Calculated properties

Q: What does LDA give for orthorhombic Nb2TaHfN4 (space group Pmm2, orthorhombic) (-1% biaxial strain in the (001) plane)?
A: The cell volume per atom is 10.3 Å³ per atom.

Task: estimate the GGA-PBEsol result for NbZr2N3 (space group P-3m1).
Answer: density of states N(E) averaged over approximately EF ± 0.2 eV 0.375 states/eV per atom, free-carrier plasma energy averaged over all directions 8.010 eV, in-plane Drude plasma frequency 8.165 eV, intraband plasma frequency ωp (E ∥ c) 7.691 eV, product of resistivity and electron mean free path, averaged over directions 7.025 10⁻¹⁶ Ω m² and basal-plane ρλ 6.590 10⁻¹⁶ Ω m²

Q: What does GGA-PBEsol give for a two-dimensional (2D) nanosheet of InSbSe2Te (on the lattice of BiSbSe2Te)?
A: The mean nearest-neighbour distance is 2.818 angstrom, the thickness d from the bottommost to the topmost atom is 6.693 angstrom and the mean distance d_avg of the 6 nearest atoms from the In site is 2.902 angstrom.

Q: What does PET-OMAD-S (machine-learned potential) give for In4TeSeS2 (space group P3m1) (P3m1 order with 12% unlike pairs) (remark: doubtful: it includes the strain energy of another functional's geometry)?
A: The formation energy from the elements is -0.42 eV atom⁻¹.

Task: estimate the HSEsol result for monoclinic AlGa2In3P6 (space group C2, monoclinic).
Answer: computed energy band gap 2.00 eV

Task: estimate the rigid-ion Morse (force field) result for monoclinic titanium orthosilicate (space group P2, monoclinic) (-1.5% biaxial strain in the (100) plane).
Answer: elastic strain energy 1.294 meV per atom and avg. in-plane stress (+ = tension) -0.913 GPa

Task: estimate the GGA-PBEsol result for orthorhombic SnInCuO4 (space group Pmc21, orthorhombic) (at 7.5 GPa).
Answer: cell volume per atom 11.3 Å³ per atom

Task: estimate the HSE result for cubic PbSnBa2O6 (space group Fm-3m, cubic) (-2% biaxial strain in the (001) plane).
Answer: computed direct band gap 0.696 eV

Q: What does PBE+D3(BJ) give for edgarbaileyite (Hg6Si2O7) (+0.8% uniaxial strain along [100])?
A: The longest Si–neighbour distance in the first coordination sphere is 1.659 angstrom and the mean transverse strain ε_trans is -0.355 %.

Task: estimate the LDA result for V2SSe3 (space group P3m1) (+2% biaxial strain in the (0001) plane).
Answer: cell volume per atom 18.6 Å³ per atom

Q: What does GGA-PBE give for CdZn2SnSe2Te2 (space group Cmm2)?
A: The electron band mass is 0.32 m0.

Q: What does GGA-PBE give for B5AlP4As2 (space group Cm)?
A: The hole effective mass mh* harmonically averaged over directions is 0.256 m0.

Measurements on MgTe (phase not stated) find a band gap of 3.5 eV (approximate value).
Q: What does BLYP give for B8 magnesium telluride?
A: The computed energy band gap is 0.84 eV.

Task: estimate the r2SCAN+SOC result for AuAgSn3 (space group C2).
Answer: density of states N(E) averaged over approximately EF ± 0.2 eV 0.353 states/eV per atom

Task: estimate the GGA-PBEsol result for BiNbO4 (space group Pnna) (+4.5% shear strain between [100] and [010]).
Answer: mean nearest-neighbour distance 1.949 angstrom, distance from bismuth to the closest atom in its first coordination shell 2.141 angstrom and longest Bi–neighbour distance in the first coordination sphere 2.328 angstrom

Q: What does GGA-PBE give for cubic sodium telluride (space group Fm-3m, cubic) (+0.8% uniaxial strain along [111])?
A: The lowest zone-center optical phonon frequency (negative if imaginary) is 126.6 cm^-1 and the ⟨ε∞⟩ is 4.329.

Q: What does LAK give for trigonal ScGe2InTe5 (space group P3m1, trigonal)?
A: The D(EF) is 0.100 states/eV per atom.

Q: What does WC give for orthorhombic Ir8Ge3Si (space group Pmm2, orthorhombic) (remark: doubtful: it includes the strain energy of another functional's geometry)?
A: The formation energy from the elements is -0.10 eV atom⁻¹.

Q: What does MACE-MPA-0 (machine-learned potential) give for monoclinic ZnMgSi2O6 (space group Cm, monoclinic)?
A: The formation energy from the elements is -2.38 eV atom⁻¹.

Task: estimate the rev-vdW-DF2 result for rhombohedral Ge2BiSbTe5 (space group R3m, rhombohedral) (at 3 GPa) (remark: doubtful: the gap is so narrow that the bands may be crossed or inverted).
Answer: computed energy band gap 0.03 eV

Q: What does GGA-PBEsol give for rhombohedral Nb5C2N3 (space group R-3m, rhombohedral) (-1.2% biaxial strain in the (0001) plane)?
A: The unit cell dimension a is 3.075 angstrom, the c-axis lattice parameter is 38.83 angstrom, the volumetric mass density is 8.312 g cm⁻³, the mean nearest-neighbour distance is 2.179 angstrom, the distance from carbon to the closest atom in its first coordination shell is 2.159 angstrom and the longest C–neighbour distance in the first coordination sphere is 2.163 angstrom.

Task: estimate the PET-MAD-S 1.6 (machine-learned potential) result for tetragonal Ge2SeTe (space group P4/mmm, tetragonal) (at 0.5 GPa) (remark: without LO-TO splitting).
Answer: maximum zone-center phonon frequency (no LO-TO splitting) 92 cm^-1

Task: estimate the r2SCAN+D3(BJ) result for LiBeAs (space group P63/mmc) (on the lattice of LiBeSb).
Answer: computed energy band gap 1.94 eV

Q: What does GFN1-xTB (tight binding) give for SiGe (space group P63/mmc)?
A: The cell volume per atom is 18.6 Å³ per atom.

Q: What does GGA-PBEsol give for triclinic Ga2Ag2SeS3 (space group P1, triclinic) (P1 order with 50% unlike pairs)?
A: The volumetric mass density is 4.949 g cm⁻³, the mean nearest-neighbour distance is 2.327 angstrom, the unit cell dimension a is 6.866 angstrom, the unit-cell edge length b is 6.932 angstrom and the c-axis lattice parameter is 7.925 angstrom.

Q: What does GGA-PBEsol give for a two-dimensional (2D) nanosheet of BiAgCl4 (+4% uniaxial strain along a shortest lattice vector)?
A: The unit cell dimension a is 4.129 angstrom, the unit-cell edge length b is 6.911 angstrom, the mean nearest-neighbour distance is 2.707 angstrom, the thickness d from the bottommost to the topmost atom is 3.097 angstrom, the distance from bismuth to the closest atom in its first coordination shell is 2.676 angstrom and the longest Bi–neighbour distance in the first coordination sphere is 2.762 angstrom.

Task: estimate the GLLB-SC result for tetragonal Ti3SnSe8 (space group P-4, tetragonal).
Answer: computed direct band gap 1.801 eV

Q: What does LDA (VWN) give for tetragonal Hf2GdGe2 (space group I4/mmm, tetragonal)?
A: The net magnetization is 1.40 μB/atom.

Task: estimate the Stillinger-Weber (force field) result for tetragonal HgCd2Te3 (space group I-4m2, tetragonal).
Answer: cell volume per atom 33.9 Å³ per atom

Task: estimate the HSE06@PBE result for tetragonal Hf5SiN8 (space group I-4, tetragonal).
Answer: computed energy band gap 2.71 eV

Q: What does optB88-vdW give for monoclinic Ti2TaHf3N6 (space group C2/m, monoclinic)?
A: The density of states N(E) averaged over approximately EF ± 0.4 eV is 0.430 states/eV per atom.

Q: What does GGA-PBEsol give for rhombohedral indium (space group R-3m, rhombohedral)?
A: The density of states N(E) averaged over approximately EF ± 0.4 eV is 0.422 states/eV per atom.